{"compound": "a-Si₃N₄ with an areal density of 4.3 per nm² for NH₂ and 4.3 per nm² for NH", "system": "reaction C5H7O2* + H2O → Hacac + OH* at a full inhibitor layer of acetylacetone (enol) (bound by Hacac + NH2* → C5H7O2* + NH3; 3.4 per nm²), 1.16 nm² surface unit cell", "method": "rev-vdW-DF2//r²SCAN+rVV10", "remark": "r2SCAN+rVV10 missed its lab check on layers' densities and losses; its edge-sharing tetrahedra may be unusually reactive; one patch of a glass that a learned potential made; the slab has a lower form", "energy of the adsorbed products relative to the separated reactants [eV]": -0.87, "overall energy change of reaction from isolated reactants to isolated products [eV]": -0.30, "energy required to desorb the gaseous product [eV]": 0.57}